When rutile-phase TiO2 containing 3 Sb and 1 Li in place of Ti atoms per 16 formula units (most stable configuration found, fully relaxed cell, C2 symmetry, parent rutile axes a ≤ b, monodomain response at 0 K and fixed strain) is calculated with DFT-PBEsol (remark: the same calculation in r2SCAN+rVV10 missed its lab check; the rutile cell can't hold a distortion that may lower it; a very soft mode makes the permittivity uncertain along one axis; functionals disagree over twofold along one direction; its symmetry isn't settled; undoped rutile TiO2 comes out much too soft), the lower bound on the mean static permittivity is 520, the lower bound on the static permittivity along a is 630, the lower bound on the static permittivity along b is 830 and the zero-frequency relative permittivity for E ∥ c is 114.